InGaZnO4 with an amorphous structure, O atom (bonded to 2 Ga and 1 Zn; 3.04 Å from the defect) at an O vacancy holding two H (charge +2; as one H on metal and a hydroxyl; the missing O was bonded to 3 In and 1 Zn; nearest metals In at 2.0 Å, In at 2.3 Å, In at 2.4 Å, Zn at 2.4 Å and Zn at 3.0 Å)
functional: LAK on r2SCAN geometries
remark: such values missed their lab check; a learned potential made the glass
C_Q(¹⁷O): 3.98 MHz